Simulation summary

We ran r²SCAN+SOC on As2BiFeO8 (space group I-4m2) and found that its orbital moments (spins along [110], Fe) is 0.022 μB and its orbital moments (spins along [1 −1 0], Fe) is 0.022 μB.

When FeIr (space group C2/m) is calculated with r²SCAN+SOC, the orbital moments (spins along b, Ir) is 0.009 μB, the orbital moments (spins along [0.22 0 1], Fe) is 0.086 μB and the orbital moments (spins along [0.22 0 1], Ir) is 0.000 μB.